| compound | case | functional | remark | wave number (harmonic) [1/cm] | harmonic wavenumber after deuteration (H → D) [1/cm] |
|---|---|---|---|---|---|
| low-cristobalite SiO2(101) (single-silanol coverage: 4.9 nm⁻²) | band of the umbrella of CH3 bonded to O (one mode per cell) at the reacting site after the step O-H* + SiMe3(OMe) → O-SiMe2(OMe)* + CH4, 1.6 nm² cell | r2SCAN+rVV10 | such values missed their lab check in r2SCAN+rVV10; the product may have lower forms | 1471 | 1111 |